DFT results

a collision-limit estimate on CCSD(T)//PBE0-D3(BJ) with Lindemann falloff run on gas-phase reaction MoOI3 → MoI3 + O (remark: not checked against measurements) finished: log10 of an upper bound on the rate constant in s⁻¹ (300 °C, in 100 Pa of N2) = -37.8
a collision-limit estimate on r2SCAN-D4//PBE0-D3(BJ) with Lindemann falloff run on the gas-phase reaction SiI3OCH(CH2N(CH3)2)(CH3) → SiI3OCH(CH2NCH3)(CH3) + CH3 (remark: not checked against measurements; a species has a lower, rearranged form) finished: log10 of an upper bound on the rate constant in s⁻¹ (300 °C, in 100 Pa of N2) = -4.5
a collision-limit estimate on ωB97M(2)//PBE0-D3(BJ) with Lindemann falloff run on the gas-phase reaction CHCCHCCF2 → CHCCHCCF + F (remark: not checked against measurements) finished: log10 of an upper bound on the rate constant in s⁻¹ (300 °C, in 100 Pa of N2) = -23.3
a collision-limit estimate on ωB97M(2)//PBE0-D3(BJ) with Lindemann falloff run on gas-phase reaction Al(CH3CH(CH2)CH3)2Cl → Al(CH3CH(CH2)CH3)Cl + CH3CH(CH2)CH3 (remark: not checked against measurements) finished: log10 of an upper bound on the rate constant in s⁻¹ (300 °C, in 100 Pa of N2) = -10.1
a collision-limit estimate on ωB97M-V//PBE0-D3(BJ) with Lindemann falloff run on gas-phase reaction Al(dmap)I2 → Al(CH3NCH2CH(CH3)O)I2 + CH3, dmap: 1-dimethylamino-2-propoxide (remark: not checked against measurements) finished: log10 of an upper bound on the rate constant in s⁻¹ (300 °C, in 100 Pa of N2) = -10.2
a collision-limit estimate on r2SCAN-D4//PBE0-D3(BJ) with Lindemann falloff run on gas-phase reaction MoOCl → MoCl + O (remark: not checked against measurements) finished: log10 of an upper bound on the rate constant in s⁻¹ (300 °C, in 100 Pa of N2) = -45.3
a collision-limit estimate on ωB97M-V//PBE0-D3(BJ) with Lindemann falloff run on gas-phase reaction cyclo[C(CCH)CHCHCHCHCH] → cyclo[C(CCH)CHCHCCHCH] + H (remark: not checked against measurements) finished: log10 of an upper bound on the rate constant in s⁻¹ (300 °C, in 100 Pa of N2) = -26.4
a collision-limit estimate on PBE0-D3(BJ) with Lindemann falloff run on gas-phase reaction cyclo[C(CH3)CH2CH2CHCHCH] → cyclo[C(CH3)CHCH2CHCHCH] + H (remark: not checked against measurements) finished: log10 of an upper bound on the rate constant in s⁻¹ (300 °C, in 100 Pa of N2) = -10.6
a collision-limit estimate on PBE0-D3(BJ) with Lindemann falloff run on gas-phase reaction cyclo[C(CH2)CHCHCHCH] → cyclo[C(CH2)CHCCHCH] + H (remark: not checked against measurements) finished: log10 of an upper bound on the rate constant in s⁻¹ (300 °C, in 100 Pa of N2) = -25.8
a collision-limit estimate on CCSD(T)//PBE0-D3(BJ) with Lindemann falloff run on the gas-phase reaction CH3CCC(CH3)O → CH3C(O)CCCH2 + H (remark: not checked against measurements) finished: log10 of an upper bound on the rate constant in s⁻¹ (300 °C, in 100 Pa of N2) = -17.8
a collision-limit estimate on r2SCAN-D4//PBE0-D3(BJ) with Lindemann falloff run on gas-phase reaction Al(CH2CHCH2)I2 → AlI2 + CH2CHCH2 (remark: not checked against measurements) finished: log10 of an upper bound on the rate constant in s⁻¹ (300 °C, in 100 Pa of N2) = -2.7
a collision-limit estimate on CCSD(T)//PBE0-D3(BJ) with Lindemann falloff run on the gas-phase reaction PtCl2(CO)2 → PtCl(CO)2 + Cl (remark: not checked against measurements) finished: log10 of an upper bound on the rate constant in s⁻¹ (300 °C, in 100 Pa of N2) = -11.6
a collision-limit estimate on ωB97M(2)//PBE0-D3(BJ) with Lindemann falloff run on the gas-phase reaction Al(EtCp)I2 → Al(EtCp)I + I (remark: not checked against measurements) finished: log10 of an upper bound on the rate constant in s⁻¹ (300 °C, in 100 Pa of N2) = -11.8
a collision-limit estimate on ωB97M-V//PBE0-D3(BJ) with Lindemann falloff run on gas-phase reaction CoO → Co + O (remark: not checked against measurements; unsure, as CCSD(T) disagrees) finished: log10 of an upper bound on the rate constant in s⁻¹ (300 °C, in 100 Pa of N2) = -24.2
a collision-limit estimate on PBE0-D3(BJ) with Lindemann falloff run on gas-phase reaction CH3CHCO → CH3CH + CO (remark: not checked against measurements; the products need a change of spin) finished: log10 of an upper bound on the rate constant in s⁻¹ (300 °C, in 100 Pa of N2) = -12.6
a collision-limit estimate on PBE0-D3(BJ) with Lindemann falloff run on the gas-phase reaction CF2CCHC(CF2)OH → CF2CCHC(CF2)O + H (remark: not checked against measurements) finished: log10 of an upper bound on the rate constant in s⁻¹ (300 °C, in 100 Pa of N2) = -13.1
a collision-limit estimate on ωB97M(2)//PBE0-D3(BJ) with Lindemann falloff run on gas-phase reaction cyclo[C(CH2CH3)(SiCl3)CHCHCHCH] → cyclo[C(SiCl3)CHCHCHCH] + C2H5 (remark: not checked against measurements) finished: log10 of an upper bound on the rate constant in s⁻¹ (300 °C, in 100 Pa of N2) = -6.5
a collision-limit estimate on CCSD(T)//PBE0-D3(BJ) with Lindemann falloff run on gas-phase reaction WOF4 → WOF3 + F (remark: not checked against measurements) finished: log10 of an upper bound on the rate constant in s⁻¹ (300 °C, in 100 Pa of N2) = -30.5
a collision-limit estimate on CCSD(T)//PBE0-D3(BJ) with Lindemann falloff run on gas-phase reaction Mo(CH2CHCH2)Cp(CO)2 → Mo(CH2CHCH2)(CO)2 + Cp (remark: not checked against measurements; a ground state's spin is unsure) finished: log10 of an upper bound on the rate constant in s⁻¹ (300 °C, in 100 Pa of N2) = -23.9
a collision-limit estimate on r2SCAN-D4//PBE0-D3(BJ) with Lindemann falloff run on gas-phase reaction CH3OH → CH2OH + H (remark: not checked against measurements) finished: log10 of an upper bound on the rate constant in s⁻¹ (300 °C, in 100 Pa of N2) = -19.9
a collision-limit estimate on r2SCAN-D4//PBE0-D3(BJ) with Lindemann falloff run on the gas-phase reaction CH3CCH → CH2CCH + H (remark: not checked against measurements) finished: log10 of an upper bound on the rate constant in s⁻¹ (300 °C, in 100 Pa of N2) = -15.7
a collision-limit estimate on ωB97M-V//PBE0-D3(BJ) with Lindemann falloff run on the gas-phase reaction Al(CH3O)Cl2 → AlCl2 + CH3O (remark: not checked against measurements) finished: log10 of an upper bound on the rate constant in s⁻¹ (300 °C, in 100 Pa of N2) = -24.4
transition-state theory on CCSD(T)//PBE0-D3(BJ) with Lindemann falloff run on gas-phase reaction Al(C2H5)2(EtCp) → Al(C2H5)2(CH3) + cyclo[C(CH2)CHCHCHCH] (remark: the same calculation in ωB97M-V missed its lab check on main-group rates; a bond opens before this saddle, over an unknown barrier) finished: log10 of an upper bound on the rate constant in s⁻¹ (300 °C, in 100 Pa of N2) = -4.7
a collision-limit estimate on ωB97M-V//PBE0-D3(BJ) with Lindemann falloff run on gas-phase reaction CH3NHCN → CH3NCN + H (remark: not checked against measurements) finished: log10 of an upper bound on the rate constant in s⁻¹ (300 °C, in 100 Pa of N2) = -18.2